DFT results

Within r²SCAN, neutral Hg on the Mn site in MnHgO3 in R-3, rhombohedral (calculated in a cell of 40 atoms) is found to have a net spin moment of the cell of 1 μB and a largest spin moment on one atom of 2.592 μB.

Within r²SCAN+rVV10, Ti at the W position in monoclinic nickel tungsten oxide (1/4 substitution) (remark: not the ground state) is found to have a net spin moment of the cell of 6 μB and a largest spin moment on one atom of 1.514 μB.

Within LDA+U, Cu at the Zn position (site 2 of 2) in HZn2BO4 in P21, monoclinic (1/8 substitution) is found to have a net spin moment of the cell of 1 μB and a largest spin moment on one atom of 0.750 μB.

A neutral Rb monovacancy in Rb2SiH5F in I4mm, tetragonal (calculated in a cell of 36 atoms) was studied in r²SCAN, where its net spin moment of the cell equals 1 μB and its largest spin moment on one atom equals 0.035 μB.

Within LDA, neutral vanadium on the Mg site (site 2 of 3) in VMg6CaO8 in P4/mmm, tetragonal (calculated in a cell of 32 atoms) (remark: doubtful: the moment doesn't fit the electron count, so bands are partly filled on this k-mesh) is found to have a net spin moment of the cell of 8.875 μB and a largest spin moment on one atom of 3.031 μB.

The neutral H interstitial in TiBaN2 in P4/nmm, tetragonal (calculated in a cell of 32 atoms) was studied in DD-RSH-CAM (remark: doubtful), where its net spin moment of the cell equals 0.000 μB and its largest spin moment on one atom equals 0.000 μB.

P at the O position (next to 2 Ca, 1 La and 1 Nb) in NbLaCa2O6 in R3, rhombohedral (1/18 substitution) was studied in TASK, where its net spin moment of the cell equals 1 μB and its largest spin moment on one atom equals 0.358 μB.

A neutral Sb vacancy (7-fold site) in MnSb4Se7 in C2/m (36-atom cell) was studied in r²SCAN (remark: not the ground state), where its net spin moment of the cell equals 12 μB and its largest spin moment on one atom equals 4.252 μB.

Si at the P position in iron(III) phosphate in C2, monoclinic (1/4 substitution) was studied in GGA-PBEsol (remark: doubtful), where its net spin moment of the cell equals 0.006 μB and its largest spin moment on one atom equals 3.607 μB.

Fe at the Cr position in HfCrCN in Cm, monoclinic (1/8 substitution) was studied in GGA-PBEsol (remark: doubtful: the moment doesn't fit the electron count, so bands are partly filled on this k-mesh), where its net spin moment of the cell equals 2.9 μB and its largest spin moment on one atom equals 1.887 μB.

Within GGA-PBEsol, a neutral Zn vacancy in CoPd6Zn in P4/mmm (32-atom cell) (remark: doubtful) is found to have a net spin moment of the cell of 12.48 μB.

Within LDA, a neutral Br monovacancy (site 1 of 2) in SnCsFBr2 in P-1, triclinic (calculated in a cell of 30 atoms) is found to have a net spin moment of the cell of 1 μB and a largest spin moment on one atom of 0.689 μB.